## Ag$_{2}$In$_{2}$Sn(1 0 1) (P4/mbm), slab thickness = 7.6 Å
DFT-HSE06 results
remark: doubtful: it includes the strain energy of another functional's geometry
E$_{surf}$: 0.42 J/m²

## CoHfInTi(1 1 0) (P4mm), slab thickness = 8.4 Å
DFT-PBEsol results
E$_{surf}$: 1.46 J/m²